| crystal | symmetry | functional | density of states within about 0.4 eV of the Fermi level [states/eV per atom] |
|---|---|---|---|
| In2Ir2Sr | P4/nmm | DFT (PBEsol) | 0.443 |